orthorhombic SbSeI (Pnma, no. 62), point defect $\mathrm{F_{i}}^{0}$, 24-atom simulation cell; r²SCAN+D3(BJ); largest host-atom relaxation distance: 0.508 Å